Calculated properties

- dried amorphous SiO2, with strained, exposed Si and 1.4 free OH per nm², C atom (in C4H10Ga; bonded to 2 H, C and Ga; one of 2 alike) of reacted GaEt3 (split into C4H10Ga (on O) and C2H5 (on Si)), coverage 0.69 per nm²: HSE06 ΔSCF on r2SCAN+rVV10 geometries (remark: not checked against measurements; one small patch, and a learned potential made the glass; the surface is metastable, as it has a lower form; other products may be lower) core-level C 1s binding-energy shift (relative to C bonded to 2 H, C and Ga in gaseous GaEt3) 0.07 eV